- Hf₂Mo₂SeTe₇ (Pm): rev-vdW-DF2 D_calc 7.806 g/cm³, ⟨dNN⟩ 2.752 Å, unit-cell edge length a 6.356 Å, b 3.663 Å, unit-cell parameter c 13.90 Å, ∠(a, c) of the conventional cell 90.20 deg
- Mn6MgInC2 (Fm-3m): DFT (PBEsol) D_calc 7.177 g/cm³, ⟨dNN⟩ 2.084 Å, unit-cell edge length a 7.697 Å, average nearest-neighbor distance around In (CN = 12) 2.721 Å, average nearest-neighbor distance around Mg (CN = 12) 2.721 Å